* Ge(100) (bare, buckled dimers, p(2×2)) vs. SiO2 (amorphous, 4.1 OH nm⁻²), initial uptake of GeH4 with no inhibitor, precursor pressure of 10 Pa: transition-state theory on r2SCAN+rVV10 (no better than guessing on published processes) (remark: this method missed its lab check on sticking probabilities; first steps on ideal surfaces, not a film's selectivity; one patch of a glass that a learned potential made; the reference surface relaxed to a lower form; the slab has a lower form; this approach missed its lab check on selectivity; uptake on bare Ge may be too low) rate of uptake on bare germanium normalised to that on SiO2 (log10 of the ratio, 400 °C) 9.2